Simulation summary

Crystal & Space group & Theory & Volumetric mass density [g/cm3] & Decomposition energy (negative if stable) [meV atom⁻¹] \\
\hline
tetragonal SrNdAlO₄ & I4mm, no. 107 & HSE06 & 6.24 & 0 \\
monoclinic Li₅Ni₂Fe₅O₁₂ & C2, no. 5 & r²SCAN+U & 4.80 & 23 \\